Calculated properties

CdI2-type SiS2 in P-3m1, +0.75% uniaxial strain along [11-20] | B3LYP | theoretical band gap 2.74 eV
magnesium scandium oxide MgSc3O in Pm-3m, [110], [001] shear strain component = +4.5% | HSE12 | theoretical band gap 0.00 eV
BaSeBr in Immm, uniaxially strained by -1.5% along [010] | B3PW91 | theoretical band gap 2.97 eV
potassium lithium fluoride KLi2F3 in Immm | r2SCAN meta-GGA | theoretical band gap 8.31 eV
intermetallic VNb2Rh3 in P4/mmm | r2SCAN+rVV10 | theoretical band gap 0.00 eV
Ag2HfBr2Cl4 in C2/m | HSE06+D3 | theoretical band gap 3.69 eV
tungsten sulfide WS3 in P4/ncc | DD-r2SCANH+SOC | theoretical band gap 1.55 eV
vanadium hafnium tungsten sulfide V2HfWS8 in Pmm2, with the lattice vectors of V2TiWS8 | PBEsol+DMFT | theoretical band gap 0.00 eV
MgTiO3 in Cmcm | DFT-LDA | theoretical band gap 1.94 eV; vs observed: MgTiO3 (R-3): band gap = 3.7 eV (298 K)
kesterite Ag2ZnSiS4, with the lattice vectors of Ag2ZnGeS4 | HISS | theoretical band gap 3.31 eV; vs observed: unstrained Ag2ZnSiS4 (monoclinic, Pc): band gap = 3.28 eV (direct)
SrCaNCl in P63mc | v2-sregTM | theoretical band gap 2.23 eV
cubic SrTiO3 in Pm-3m, +1.12% shear strain between [110] and [001] | RS-DDH | theoretical band gap 3.44 eV; vs observed: unstrained SrTiO3 (perovskite, Pm-3m): band gap = 3.25 eV (indirect)
rhenium palladium platinum oxide RePd2PtO6 in Cmmm | PBEsol+DMFT | theoretical band gap 0.00 eV
ordered Cd0.8Zn0.2S0.8Te0.2 in I-4m2 | r2SCAN meta-GGA | theoretical band gap 0.85 eV
ordered Cd0.4Hg0.6S0.6Se0.4 in Imm2, ε_biax = +2.4% in the (001) plane, all other strains zero | r2SCAN meta-GGA (remark: doubtful: the gap is so narrow that the bands may be crossed or inverted) | theoretical band gap 0.14 eV
Sr5Te4Se in C2/m | DFT-LDA | theoretical band gap 1.56 eV